1. SrAg2SiTe3Se (space group P1, #1): TASK conduction-band effective mass 0.40 m₀
2. Cs2K3AuO2Te (space group P-4m2): PBEsol lowest zone-center optical phonon frequency (negative if imaginary) 23.59 1/cm, average high-frequency dielectric constant 3.594, mean long-wavelength refractive index 1.896
3. Hf2Ti2Al3 (space group P6/mmm, #191), +3% axial strain in the [1-100] direction: PBEsol electronic density of states near the Fermi level (within about 0.2 eV) 0.519 states/eV per atom, E_strain 9.851 meV per atom, longitudinal stress in uniaxial tension (+) or compression (−) 6.085 GPa
4. Ca2TiSnPN3 (space group Pm, #6): r2SCAN E_f -0.91 eV/atom
5. In5AlP5Sb (space group Pmm2, #25), uniaxial ε_[100] = +2%, ε_⊥ = 0: GFN1-xTB (tight binding) E_strain 3.320 meV per atom, longitudinal stress in uniaxial tension (+) or compression (−) 1.999 GPa
6. Nb2SnS6 (space group C2/m, #12): LDA electronic density of states near the Fermi level (within about 0.2 eV) 0.450 states/eV per atom
7. LaIrCu (space group Imma, #74): PET-MAD-S 1.6 (machine-learned potential) compression modulus 127 GPa
8. Mn3AuN (space group P-4m2, #115), biaxial ε_∥ = -1.5%, (110) plane: MACE-MPA-0 (machine-learned potential) (remark: doubtful) cell volume per atom 12.3 Å³ per atom